DFT results

N/Cu(100) with 15.8 N atoms nm⁻² adsorbed on the originally clean surface (1.01 nm² supercell) was studied in r2SCAN+rVV10 (remark: a rebuilt layer, which a real surface needn't reach; from a provisional projection), where its mean ICOHP of the intact back bonds to Cu before the modification (lifted surface Cu bonded to 2 N of the added atoms) equals -0.97 eV and its mean ICOHP of the intact back bonds to Cu after the modification (lifted surface Cu bonded to 2 N of the added atoms) equals -0.46 eV.